DFT results

In experiments on InI (Cmcm), the density is 5310 kg/m³ and the cohesive energy is 2.35 eV per atom.
Task: estimate the r2SCAN result for orthorhombic indium(I) iodide (space group Cmcm, #63).
Answer: volumetric mass density 5.31 g/cm^3, energy above the lowest-energy combination of other phases -42 meV per atom and energy of cohesion 2.37 eV/atom

Q: What does r2SCAN+rVV10 give for LiHCO3·H2O (space group P1)?
A: The volumetric mass density is 1.94 g/cm^3, the energy above the lowest-energy combination of other phases is 10 meV per atom and the energy of cohesion is 4.53 eV/atom.

Task: estimate the PBE result for tetragonal sodium permanganate (space group I4<sub>1</sub>/a, #88).
Answer: volumetric mass density 2.80 g/cm^3, energy above the lowest-energy combination of other phases 29 meV per atom and energy of cohesion 4.38 eV/atom

Task: estimate the r2SCAN result for LaOs3B2 (space group P6/mmm) (no spin).
Answer: volumetric mass density 14.64 g/cm^3, energy of cohesion 7.07 eV/atom and DOS(E<sub>F</sub>) 0.56 per eV per atom